First-principles data

DD-PBE0 on HSE06 geometries gives Ru_Zr in monoclinic ZrO2 (P2_1/c) (charge +1, spin 3/2, about C1 symmetry, nucleus: Zr with 7 O at 2.04 to 2.25 Å, 3.2 Å from the atom with the most spin) (remark: hardly checked against measurements for such a metal; the isotropic part is numerically unsure by about 3 MHz; the isotropic part lacks core polarization) an a_iso(⁹¹Zr) of -7.28 MHz.

r2SCAN on HSE06 geometries gives a W_Hf-O_i pair in HfZrO4 (Pc) (polar orthorhombic phase, Hf and Zr in alternate (001) planes, charge +1, spin 1/2, about C1 symmetry, nucleus: Zr with 8 O at 2.13 to 2.46 Å, 4.4 Å from the atom with the most spin) (remark: hardly checked against measurements for such a metal; this charge is never the stable one; the isotropic part is numerically unsure by about 3 MHz; the isotropic part lacks core polarization; in a test radical the isotropic part was over 25% off the all-electron value) an a_iso(⁹¹Zr) of 1.31 MHz.

r2SCAN on HSE06 geometries gives an Y_Zr-Y_Zr pair in zircon-type ZrSiO4 (charge -1, spin 1/2, about Cs symmetry, nucleus: Zr with 8 O at 2.12 to 2.30 Å, 4.1 Å from the atom with the most spin) (remark: the isotropic part is numerically unsure by about 3 MHz; the isotropic part lacks core polarization; in a test radical the isotropic part was over 25% off the all-electron value) an a_iso(⁹¹Zr) of 1.48 MHz.